crystal, space group, method, calculated lowest direct bandgap [eV]
NaNCO, R-3, r²SCAN+D3(BJ)-ATM, 5.507